YSb(100) contact on B2O3(01-11) by r²SCAN+rVV10 with HSE06 band edges (remark: this method failed a lab check: a barrier's change between two metals on one substrate) => Schottky barrier Φn 2.69 eV, Schottky barrier Φp 5.82 eV
IrGe on InAs(001) by r²SCAN with HSE06 band edges (remark: this method failed a lab check: a barrier's change between two contacts on one III–V crystal; this method failed a lab check: a barrier's change between two nitrides or other such compounds on Si or Ge) => Schottky barrier Φn -0.30 eV, Schottky barrier Φp 0.54 eV
Al0.375Ga0.625N/Al0.25Ga0.75N on GaN(0001) by HSE06+SOC (remark: this method failed a lab check: barrier for holes) => band offset VBM(Al0.375Ga0.625N) − VBM(Al0.25Ga0.75N) -0.056 eV
CaGe/Ge(001) Schottky contact by DFT (r2SCAN) => areal energy density of the interface 0.63 J/m2
Mo(111)/CaGa4O7(20-1) by r²SCAN+rVV10 => smallest cross-interface atomic separation 1.91 Å, interface dipole 0.27 eV
CoSi2/diamond(110) Schottky contact by r²SCAN with HSE06 band edges (remark: this method failed its lab check) => Schottky barrier Φn 4.33 eV, Schottky barrier Φp 0.97 eV
film of tetragonal ZrO2(001) on Sr3Sn2O7(100) by r²SCAN+rVV10 with HSE06 band edges => band offset VBM(ZrO2) − VBM(Sr3Sn2O7) -0.84 eV, band offset CBM(ZrO2) − CBM(Sr3Sn2O7) 0.72 eV
BaH2(001)/Mg3NF3(100) by r²SCAN+rVV10 => ideal work of separation 0.90 J/m2, smallest cross-interface atomic separation 1.85 Å, interface dipole 0.16 eV
Ru2Si/AlSb(110) Schottky contact by DFT (r2SCAN) => areal energy density of the interface 0.85 J/m2
Pm-3m YMg(100) on Cmc21 SrBi2Ta2O9(100) by r²SCAN+rVV10 (remark: this method failed a lab check: work of separation) => ideal work of separation 5.23 J/m2
cubic La(111)/Zr2N2S(0001) by r²SCAN+rVV10 => smallest cross-interface atomic separation 2.65 Å, interface dipole -0.64 eV
Fm-3m HfN(100) on Pnna GeAsSe(001) by r²SCAN+rVV10 => smallest cross-interface atomic separation 2.70 Å, interface dipole -2.44 eV